A nanosheet of Sn3GeSSe7 (+1% biaxial strain in its plane) was studied in PBE+D3(BJ), where its harmonic average of the effective mass of holes over crystal directions equals 0.343 m0.